Computed values

compound; symmetry; system; theory; remark; result
zinc-blende Si0.5Ge0.5; F-43m; P–P defect pair (P_Si–P_Ge), an ordered alloy, charge +1, spin 1/2, about C3v symmetry, nucleus: Ge with 1 P at 2.38 Å and 3 Si at 2.39 to 2.41 Å, 2.38 Å from the atom with the most spin, mean of 3 alike; HSE06; -; "local spin population from Voronoi analysis 0.023 electrons; p-projected spin magnetization within the atom's PAW sphere 0.004 electrons; d-orbital spin population in the atom's PAW sphere 0.003 electrons"
In-Zn-O in the amorphous phase (In:Zn at. ratio 1:3); -; "O atom (bonded to 2 In and 2 Zn; 2.35 Å from the defect) at interstitial H (charge -1; as a hydroxyl; nearest metals Zn at 2.5 Å, In at 2.5 Å, Zn at 2.6 Å, In at 2.7 Å and Zn at 2.7 Å)"; r²SCAN; "such values missed their lab check; a learned potential made the glass; it may ionize in a larger cell; metals trap two of the electrons, and in HSE06 such forms are almost never as stable as charge +1; the sign means little, as η is near 1"; "¹⁷O quadrupolar coupling constant C_Q -2.24 MHz; η (EFG) 0.90"
cubic yttrium(III) oxide; -; vacancy–Al defect pair (v_O–Al_Y), charge -1, spin 1/2, on the Y site with 6 O at a mean 2.28 Å, about C1 symmetry, nucleus: O with 4 Y at 2.25 to 2.31 Å, 4.16 Å from the atom with the most spin; HSE06; -; "¹⁷O isotropic hyperfine coupling constant -7.10 MHz; electron–nuclear dipolar coupling constant T for ¹⁷O (A∥ = A_iso + 2T) -1.52 MHz; oxygen-17 quadrupole coupling constant (QCC) -0.79 MHz; quadrupole asymmetry parameter 0.43; local spin population from Voronoi analysis 0.025 electrons; integrated s spin density inside the atomic PAW sphere 0.001 electrons"
precursor complex in the gas-phase ligand metathesis of SiH2I2 with AlI3 giving SiHI3 and AlHI2; -; singlet state; ωB97X-D3(BJ); -; "silicon–hydrogen distance for the bond that the reaction cleaves 1.47 angstrom; MBO of the Si–H bond that breaks in the reaction 0.93; aluminum–iodine distance for the bond that the reaction cleaves 2.47 angstrom; MBO of the Al–I bond that breaks in the reaction 1.13; separation of the silicon and iodine atoms between which the reaction forms a bond 3.70 angstrom; MBO(Si–I) for the bond formed during the reaction 0.07"
C (carbon); Fd-3m; B–Al defect pair (B_C–Al_C), charge +1, nearly C3v symmetry, local vibrational mode: the 2nd highest of 2; r²SCAN; -; "fraction of the mode's kinetic energy localized on the defect's B atom 0.28; squared amplitude of the normalised mass-weighted eigenvector on a C atom 1.52 Å from the defect B, larger of 2 such values 0.24; fraction of the mode's kinetic energy on a C atom 1.52 Å from the defect's B atom (smaller fraction of 2 such atoms) 0.17; angle between ⟨110⟩ and the displacement of the defect B atom 12 deg"
Cl solute at the (20-21)[1-210] symmetrical tilt grain boundary in hcp Ru; -; areal solute density 1/0.72 nm⁻²; GGA-PBEsol; the same calculation in r2SCAN missed its lab check; minimum segregation energy over all sites, relative to a substitutional site in bulk Ru (negative if bound) -1.44 eV
a shorted capacitor of polar (Pca21) Hf0.5Zr0.5O2 (001) between W(110) electrodes; -; 8 cation planes thick, ordered alloy, bcc W strained to fit the film, abrupt single-domain model, polarization counted from cubic fluorite, with 1/2 O added for each outermost cation at its top interface, at the bottom electrode; TASK on r²SCAN+rVV10 geometries; "the same calculation in r2SCAN+rVV10 missed its lab check; includes any change in the interface's bonding"; ΔΦ_B for electrons (P away from electrode − P toward electrode) -0.57 eV
pre-reactive complex of the abstraction Ga(C2H5)3 + CF3 → Ga(CH3CH)(C2H5)2 + CHF3 in the gas phase; -; doublet state; ωB97M-V//ωB97X-D3(BJ); not checked against measurements; enthalpy relative to the separated reactants at 298 K -77.9 kJ mol⁻¹
amorphous In-Ga-Zn oxide (In:Ga:Zn = 10:1:1); -; In atom (bonded to 6 O at 2.14 to 2.31 Å) (the higher in coupling of 2 such), defect-free, quenched sample 7; r²SCAN with semicore states; "such values missed their lab check, which had only other elements; a learned potential made the glass"; ¹¹⁵In nuclear quadrupole coupling constant (C_Q) 271 MHz
interstitial Ga in amorphous Ta75Si25; -; optimized from starting points in the largest free-volume pockets, avg. over sites; r²SCAN; a learned potential made the glass; "net Bader charge on Ga in the relaxed resting position -0.74 e; Bader atomic volume of Ga in the relaxed resting position 15.3 Å^3; local magnetic moment of Ga in the relaxed position 0 μB; distance from Ga to its nearest neighbor at rest 2.46 angstrom"
(100)-oriented Si slab with a 2×1 reconstruction and every dimer atom singly terminated by Cl; -; one impact of a neutral 5 eV Cl atom, impinging normally, impact parameters 1.91 Å (Si, 1.2 Å below the top) and 0.14 Å (Si, 2.5 Å below the top), slab 0 K, depth below the host's uppermost atom, negative if above; r²SCAN molecular dynamics; one trajectory, not a mean; depth of the projectile at t = 299.7 fs 0.28 angstrom
C_i near the interface of nitrided SiO2 with polar-face 4H-SiC; -; 0.6 Å into the amorphous SiO2 from interface 2, the C face, (000-1), of 4H-SiC against nitrided SiO2, bonded to 1 C + 1 O at charge +2, bonded to 1 C + 1 O + 1 Si at charge -2; TASK; "one site in one model; includes a wider rearrangement of the stack; the same calculation in HSE06 missed its lab check"; spacing of the (q/q−1) and (q+1/q) charge transition levels, U_eff = ε(q/q−1) − ε(q+1/q), at q = +1 -0.37 eV
reaction Al(CH3)3* → Al(CH3)2* + CH3* on Al-terminated RuAl(100) precovered with 1.9 chd per nm²; -; 1.61 nm² cell, chd: 1,3-cyclohexadiene; harmonic transition-state theory on rev-vdW-DF2; this method missed its lab check on clean surfaces' barriers; "log10 of the forward rate coefficient in s⁻¹ at 200 °C 4.2; log10 of the forward rate coefficient in s⁻¹ at 300 °C 5.8; log10 of the forward rate coefficient in s⁻¹ at 400 °C 6.9; log10 of the reactive sticking coefficient at 300 °C, neglecting site blocking by the layer -0.5"
MoP (molybdenum phosphide); P-6m2; Fe diffusing by the vacancy mechanism, substituting for P, as a complex with a vacant P site; PBEsol on r²SCAN geometries; "the same calculation in r2SCAN missed its lab check; an upper bound"; E_a for diffusion at constant c_v 1.81 eV
a-Si2N2O with coverages of 1.7 nm⁻² for NH2, 3.4 nm⁻² for OH and 3.4 nm⁻² for NH; -; etch step (*NH)2(*O)Si(OH) + HF(g) + HF(g) → (*NH)(*O)SiF(OH) + *NH2 + HF(g) (HF breaking the Si-N back bond, with a second HF as the proton's relay), fourfold-coordinated Si, initially 1.62/1.66 Å from its O neighbors and 1.70/1.73 Å from its N neighbors, 1.73 Å bond dissociates, 1.18 nm² simulation cell; rev-vdW-DF2//r²SCAN+rVV10; "not checked against measurements; its edge-sharing tetrahedra may be unusually reactive; one patch of a glass that a learned potential made; one site of one small amorphous model; the surface is metastable, as it has a lower form"; "reaction energy from separated reactants to separated products -1.06 eV; energy of the adsorbed products relative to the separated reactants -1.56 eV; desorption energy E_des of the volatile product 0.50 eV"
monoclinic HfO2, space group P21/c, doped with erbium (6.25% of cation sites) and containing 1.56% compensating oxygen vacancies; -; film constrained in plane to the (111) net of the polar phase, biaxially strained by -2%, own lowest-energy orientation, alloy modeled by one Hf30Er2O63 SQS; HSE06 on r²SCAN+rVV10 geometries; "not checked against measurements; the monoclinic phase is strongly distorted; 4f levels left out"; "highest occupied electronic level measured from that of the polar Pca2_1 film, with energies lined up at the anions 0.00 eV; E_CBM − E_CBM(polar Pca21 film), aligned at the anions 0.68 eV"
interstitial O2 in amorphous In-Ga-O (In:Ga = 2:1); -; at a site beside a void where it rests at charge 0 as a triplet O2 molecule, with O bonded to In at 2.33 Å, In at 2.52 Å, and O bonded to In at 2.64 Å, In at 2.65 Å; HISS; "a learned potential made the glass; not checked against measurements, and a related check on crystals missed; one site in one model"; (−/2−) thermodynamic transition level below the conduction band edge 1.50 eV
In-Zn-O in the amorphous phase (In:Zn at. ratio 1:2); -; "O atom (bonded to 1 In and 2 Zn; 3.01 Å from the defect) at an O vacancy (charge 0; the missing O was bonded to 2 In and 2 Zn; nearest metals In at 1.7 Å, Zn at 2.1 Å, Zn at 2.4 Å, In at 2.6 Å and Zn at 3.2 Å)"; r²SCAN; "such values missed their lab check; a learned potential made the glass; it may ionize in a larger cell"; "¹⁷O quadrupolar coupling constant C_Q 4.78 MHz; η (EFG) 0.11"
polar o-phase (Pca21) HfO2 containing uncompensated O vacancies at a site concentration of 1.56%; -; (001) film, in-plane strain 0% (biaxial), Hf32O63 cell, uniform P → −P via Pbcm, O ions crossing cation planes; HSE06 on r²SCAN+rVV10 geometries; not checked against measurements; energy barrier to polarisation reversal, ΔE_b 193.4 meV per formula unit
lone cadmium atom on a free-standing one-layer 1T-HfS2 membrane with one missing S atom in the top face; -; adsorbed from above, 47-atom sheet supercell; HSE06+rVV10 on r²SCAN+rVV10 geometries; -; "HOMO energy relative to the vacuum level on the atom's side -4.82 eV; lowest unoccupied level relative to vacuum on the atom side -4.54 eV"
zinc-blende GaAs; F-43m; interstitial Ru, net spin 0 μB at charge +2 and 1 μB at charge +1; HSE06; such energies were too low in their lab check; "vertical optical emission energy, conduction band to defect, charge +2 before capture 0.93 eV; Franck-Condon photoionization energy for electron release from charge +1 1.31 eV; Franck-Condon photoionization energy for hole release from charge +2 0.42 eV"
amorphous InGaZnO4 with 6.9 OH/nm²; -; band of the O-H stretch of OH bonded to Ga and In (one mode per cell) at the reacting site before the step O-H* + TiCl4 → O-TiCl3* + HCl, 1.2 nm² supercell; r²SCAN+rVV10; one small patch, and a learned potential made the glass; "average length of the stretching bonds 0.965 angstrom; bond-projected interatomic force constant in Cartesian coordinates 48.9 eV/Å²"
the reaction Co(iPr-dad)2* → Co(iPr-dad)* + iPr-dad* on Si-terminated CoSi2(111) precovered with 6.1 H per nm²; -; 1.49 nm² cell, iPr-dad: 1,4-diisopropyl-1,4-diazabutadiene; RPBE//rev-vdW-DF2; "a structure isn't fully relaxed; the reactant is unbound in this method, so this means little"; energy barrier for the surface reaction from the adsorbed initial state 1.94 eV
bare Al(111) slab; -; "Si atom (in C3H9Si; bonded to 3 C, and to Al of the surface) of the adsorbed product of the step SiHMe3 → SiMe3* + H*, 0.91 nm⁻² coverage"; RPBE ΔSCF on r²SCAN+rVV10 geometries; "its lab check passed, but had no case like this; the product may have lower forms"; Si 2p3/2 core-level binding energy (CLBE, Fermi-level reference, aligned to one measured peak) 99.37 eV
ordered Hf0.5Zr0.5O2; Pc; W–Sc defect pair (W_Hf–Sc_Hf), ferroelectric orthorhombic phase with alternating (001) planes of Hf and Zr, q = 0, S = 1/2, near-C1 symmetry; PBEsol on HSE06 geometries; -; "sum of Hf atomic spin populations 0.01 electrons; sum of O atomic spin populations 0.25 electrons; sum of Sc atomic spin populations 0.00 electrons; sum of W atomic spin populations 0.68 electrons; sum of Zr atomic spin populations 0.06 electrons"
Pb2ZrTiO6; R3m; Fe on Zr's site, in the growth that favours it most, with chemical potentials relative to the elements of -2.59 eV for Fe and -9.04 eV for Zr; r²SCAN with HSE06 band edges; not checked against measurements; "formation energy (charge +1, Fermi level at VBM) -0.34 eV; formation energy (charge 0, Fermi level at VBM) 0.67 eV; formation energy (charge -1, Fermi level at VBM) 1.60 eV; formation energy (charge -2, Fermi level at VBM) 4.27 eV; formation energy ΔE_f with the Fermi level at the center of the bandgap -0.34 eV"
reaction NiCp(NO)* → Ni(NO)* + (Cp)* on Ni/Si-terminated NiSi(111) precovered with 7.8 Ni per nm²; -; 1.16 nm² surface supercell; RPBE//rev-vdW-DF2; -; "energy barrier for the surface reaction from the adsorbed initial state 0.29 eV; transition-state energy relative to the gas-phase reactant -1.22 eV"
La-doped HfO2/SiO2/Si(001); -; "O atom (bonded to 1 B at 1.35 Å and 1 Si at 1.67 Å with an angle of 136°; bonded to the added B; 0.3 Å into the Si from the Si/SiO2 interface at the channel's lower face) at a Si dangling bond (backed by two Si and one O) with B in place of the Si (charge 0; 1.0 Å into the Si from the Si/SiO2 interface at the channel's lower face) in a stack"; r²SCAN ΔSCF on HSE06 geometries; "atoms' shifts narrowly missed their lab check; one small model of the interface; includes this model's interface dipole"; O 1s core-level shift (CLS) referenced to the mean binding energy within the a-SiO2 on the channel's upper side in the absence of the defect -0.80 eV
a-SiOCN containing 11 at.% H (Si40O40N18C10H14 cell); -; reaction Si-C + HBr → Si-Br + H-C of one molecule with one Si-C bond, lowest among the bonds of this kind examined; r²SCAN on r²SCAN+rVV10 geometries; "the same calculation in r2SCAN+rVV10 missed its lab check on reaction energies; the glass is a bond-switching model"; ΔE_r with respect to the isolated gas molecule and the empty glass host (exothermic if < 0) -2.35 eV
distorted cubic TaN(100) without adsorbates; -; "C atom (bonded to 3 H and C; one of 4 alike) of intact adsorbed Hf(NEtMe)4, 0.65 nm⁻² coverage"; r²SCAN ΔSCF on r²SCAN+rVV10 geometries; "not checked against measurements; the thin slab distorts; the surface is metastable, as it has a lower form; the slab is probably too thin, so it may be 0.4 eV off; the hole is probably overscreened in this small cell; a charge-transfer final state, so the main line may lie higher"; "core-level C 1s binding-energy shift (relative to C bonded to 3 H and C in gaseous Hf(NEtMe)4, after adding the adsorbate-free surface's work function) -0.27 eV; final-state (screening) part of the C 1s shift (relative to C bonded to 3 H and C in gaseous Hf(NEtMe)4, after adding the adsorbate-free surface's work function) -1.31 eV"
Mg at the Σ11 (332)[1-10] symmetric tilt grain boundary in fcc Cu; -; substituting for Cu 3.3 Å from the boundary plane, one solute atom per 1.20 nm²; r²SCAN; this method missed its lab check; segregation energy relative to a substitutional site in bulk Cu (negative = favorable segregation) -0.07 eV
amorphous oxide with a metal composition of In:Ga:Zn = 3:2:1; -; "Ga atom (bonded to 5 O; 2.99 Å from the defect) at interstitial H (charge -1; as H on metal; nearest metals In at 1.8 Å, In at 1.9 Å, Ga at 2.9 Å, Ga at 3.0 Å and Ga at 3.1 Å)"; LAK on r²SCAN geometries; "such values missed their lab check; a learned potential made the glass; usually not the lowest form at this charge; includes a lasting rearrangement of the glass"; ⁷¹Ga quadrupolar coupling constant C_Q -23.0 MHz